First-principles data

Q: What does HSE06-D3(BJ)//r²SCAN+rVV10 give for the reaction SiCl2(g) + H* → SiHCl2* (insertion in a surface bond) at a surface Si atom on H-terminated Si(001)-(2×1) under +1.5% biaxial strain (in-plane supercell area 2.44 nm²) (remark: not checked against measurements)?
A: The energy of adsorption before reaction, with negative values for bound states is -0.97 eV and the reaction energy relative to the separated reactants is -2.19 eV.

Task: estimate the RPBE//r²SCAN+rVV10 result for the reaction Ga(CH3)3(g) → Ga(CH3)2* + CH3* (dissociative adsorption) at the two atoms of one dimer (bare Ge and bare Ge) on hydrogen-passivated (2×1) reconstruction of the silicon (001) surface, outside the reaction site (in-plane supercell area 2.36 nm²) (remark: not checked against measurements).
Answer: energy of adsorption before reaction, with negative values for bound states 0.07 eV and reaction energy relative to the separated reactants -1.34 eV

Task: estimate the HSE06-D3(BJ)//r²SCAN+rVV10 result for the etch step (*O)Si(OH)3 + HF(g) → *OH + SiF(OH)3(g) (HF breaking the last Si-O back bond; once the site has reacted with 2 H2O) on hydroxylated (101) face of α-cristobalite (SiO2) bearing 4.9 Q³ silanols per nm² (A_cell = 1.63 nm²) (remark: not checked against measurements).
Answer: energy change on adsorption of the intact reactant (negative if bound) -0.71 eV, overall reaction energy (isolated reactants to isolated products) 0.40 eV, reaction energy from separated reactants to separated products at the most favorable site found 0.30 eV, energy of the adsorbed products relative to the separated reactants -0.80 eV and desorption energy E_des of the volatile product 1.20 eV

Q: What does RPBE//r²SCAN+rVV10 give for the etch step HF(g) → F (on 1 Hf) + H (on 1 O) (HF splitting its H-F bond, starting over Hf and O) on am-HfO2 with 6.7 F per nm² of surface (1.19 nm² slab cell) (remark: not checked against measurements; one patch of a glass that a learned potential made; the surface is metastable, as it has a lower form)?
A: The energy of adsorption before the reaction step (negative if bound) is 0.01 eV, the reaction energy from the separated reactants to the product is -0.65 eV and the net energy change ΔE from infinitely separated reactants to the lowest-energy product structure found for the same dissociation (whether or not bonded as in the equation) is -0.58 eV.